Calculated properties

[vdW-DF2] monoclinic ScK2SbTeS3 (Pm, No. 6) (remark: doubtful: it includes the strain energy of another functional's geometry): energy of mixing from K2ScSbTe4 and K2ScSbS4 in the P2/m structure = 34.09 meV/atom
[GGA-PBEsol] monoclinic ScK2SbTe2S2 (P2/m, No. 10) (remark: doubtful: the cell and its end members may not have kept one structure): energy of mixing from K2ScSbTe4 and K2ScSbS4 in the P2/m structure = 89.33 meV/atom